[HISS] monoclinic ZrO2 (space group P2_1/c, monoclinic), Pd_Zr defect, total magnetization (μB): 2 for q = +2, 1 for q = +1, metastable minimum for q = +1 (remark: the same atoms are lower as another defect): mass-weighted displacement ΔQ between the charge states (+2/+1) = 2.82 amu^½ Å, largest displacement of an atom between the charge states (+2/+1) = 0.18 Å
[HSE06] beta-Si3N4, B_Si–Si_N, 3-fold Si-coordinated N site, mean distance 1.73 Å, total magnetic moment 1 μB for q = -1 and 0 μB for q = -2, metastable configuration for q = -2 (remark: one charge is never the lowest (negative U); the same atoms are lower as another defect): mass-weighted displacement ΔQ between the charge states (-1/-2) = 1.01 amu^½ Å, largest displacement of an atom between the charge states (-1/-2) = 0.14 Å
[HISS] monoclinic HfO2, Sc_Hf–V_O, 4-fold Hf-coordinated O site, mean distance 2.20 Å, total magnetic moment 1 μB for q = 0 and 0 μB for q = -1, metastable configuration for q = 0: mass-weighted displacement ΔQ between the charge states (0/-1) = 2.81 amu^½ Å, largest displacement of an atom between the charge states (0/-1) = 0.11 Å
[r²SCAN] 4H-SiC, substitutional vanadium on the Si site neighboring a missing C atom, on h-site C and h-site Si, spin moment 0 μB for charge -1 and 1 μB for charge -2, metastable state at charge -2: mass-weighted displacement ΔQ between the charge states (-1/-2) = 0.77 amu^½ Å, largest displacement of an atom between the charge states (-1/-2) = 0.08 Å